Computed values

| crystal | symmetry | theory | result | measured |
|---|---|---|---|---|
| BaNb₂Co₂As₄ | Amm2, orthorhombic | DFT (r2SCAN) | formation energy -0.59 eV/atom | - |
| magnesium aluminium oxide spinel | - | DFT (r2SCAN) | density 3.58 g/cm³; energy above competing phases -41 meV/atom; cohesive energy 6.15 eV/atom | density 3.58 g/cm³ (293 K), cohesive energy 6.101 eV per atom |